First-principles data

the transition state of the gas-phase abstraction Cu(hfac)(vtms) + OH → Cu(Si(CH2)(CH3)2(CHCH2))(hfac) + H2O, doublet path; hfac: hexafluoroacetylacetonate, vtms: vinyltrimethylsilane, SiC5H12
functional: ωB97X-D3(BJ)
magnitude of the imaginary frequency: 1372 cm-1
Cu-O distance (additional bond between the two reactants): 1.95 Å
Cu-O Mayer bond order (additional bond between the two reactants): 0.65
total Hirshfeld charge on the first reactant's atoms: 0.20 e
net spin population on the first reactant's atoms: 0.86

gaseous TiCl3(OAc), name: (acetato)trichlorotitanium
functional: binary-encounter-Bethe (BEB) theory on G0W0 levels//ωB97X-D3(BJ)
remark: not checked against measurements
total electron-impact ionization cross section at 12 eV: 0.138 Å²
total electron-impact ionization cross section at 15 eV: 2.35 Å²
total electron-impact ionization cross section at 20 eV: 6.97 Å²
total electron-impact ionization cross section at 30 eV: 13.6 Å²
total electron-impact ionization cross section at 50 eV: 19.3 Å²
total electron-impact ionization cross section at 70 eV: 20.7 Å²

P in place of N at the 180° domain wall on (21-30) in wurtzite GaN, an IDB* with a kink every 2½ cells, whose step moves those kinks, charge 0, one defect per 87 Å² of wall
functional: LDA on r2SCAN+rVV10 geometries
remark: not checked against measurements
binding energy to the wall (positive if they attract): 0.029 eV
size of its energy difference between the two domains: 0.000 eV

single F-for-O substitution in an amorphous InGaZnO4 model obtained by cooling at 270 K ps⁻¹, averaged over sites, Fermi level at E_C, chemical potentials from ½F2 and ½O2
functional: HISS
remark: a learned potential made the glass; not checked against measurements
formation energy (charge +1): -0.43 eV

AbC/AbC-stacked HfSSe over HfSe2 (Se, Hf and S planes from the bottom up), stacking sequence read from the bottom up, capital letters denote anions, lattice-matched by strain
functional: r2SCAN+rVV10
remark: not checked against measurements
interlayer spacing between the facing atomic planes: 3.122 Å
electrostatic potential step (vacuum above minus below): 67.4 mV
interlayer shear mode of rigid layers: 15.1 cm-1
interlayer breathing mode of rigid layers: 27.8 cm-1
electron transfer from the lower layer to the upper: 0.13 ×10¹² cm⁻²

elementary step CH2NH2* + * → CH2* + NH2* on Al-terminated Ni2Al3(10-11)
functional: optB88-vdW//rev-vdW-DF2
remark: not checked against measurements
reaction energy (each species adsorbed separately): -1.16 eV

amorphous Ga-Zn oxide (Ga:Zn = 1:1), O atom (bonded to 1 Ga and 2 Zn at 1.86 to 1.96 Å), defect-free, quenched sample 8
functional: r2SCAN with semicore states
remark: such values missed their lab check; a learned potential made the glass
quadrupole coupling C_Q of ¹⁷O: 5.16 MHz

conversion of surface-bound cyclo[C(O)CCH2CHCCCH2CH2] to cyclo[C(O)CCHCHCCCH2CH2] by O adatoms, with OH* as co-product, on Ir(100)
functional: harmonic transition-state theory on RPBE//rev-vdW-DF2
log10 of the forward rate constant in s⁻¹ (200 °C, per site at unit coverages): -0.6
log10 of the forward rate constant in s⁻¹ (300 °C, per site at unit coverages): 1.8
log10 of the forward rate constant in s⁻¹ (400 °C, per site at unit coverages): 3.5
log10 of the backward rate constant in s⁻¹ (300 °C, per site at unit coverages): 0.4

amorphous HfO2 with 6.7 F/nm², ligand transfer F* + SiCl(CH3)3 → Cl* + SiF(CH3)3, which hands Cl to a top Hf atom (originally bonded to 5 F and 1 O), cell area 1.19 nm²
functional: ωB97M-V//r2SCAN+rVV10
remark: not checked against measurements; one patch of a glass that a learned potential made; the surface is metastable, as it has a lower form
energy of the most strongly bound state found (relative to the separated reactants): -1.32 eV
reaction energy (from the most strongly bound state found to the separated products): 1.17 eV

reaction Ru(Me-amd)2(CO)2* + H* → Ru(Me-amd)(CO)2* + HMe-amd* on Ru/Si-terminated CsCl-type RuSi(110), HMe-amd: N,N'-dimethylacetamidine, Me-amd: N,N'-dimethylacetamidinate
functional: optB88-vdW//rev-vdW-DF2
remark: the same calculation in rev-vdW-DF2 missed its lab check; the saddle is only one stage's, and another may be higher; the barrier may be far too high, as the path may not begin at the reactant's lowest pose; DFT didn't follow the whole path
activation barrier from the separately adsorbed reactants: 0.66 eV

MgCl2(10-14), ligand transfer Cl* + Si(CH3)3(NMe2) → NMe2* + SiCl(CH3)3, which hands NMe2 to a top Mg atom (originally bonded to 5 Cl), 1.56 nm² cell
functional: HSE06-D3(BJ)//r2SCAN+rVV10
remark: not checked against measurements; includes a rearrangement after desorption
desorption energy of the gaseous product: -0.55 eV

Ta (space group Im-3m), interstitial N at the ⟨100⟩ edge dislocation, Burgers vector ⟨100⟩, line along ⟨011⟩, glide plane (011), one defect per 9.3 Å of line
functional: r2SCAN on PBEsol geometries
remark: this method missed its lab check
binding energy to the dislocation (positive if they attract): 0.52 eV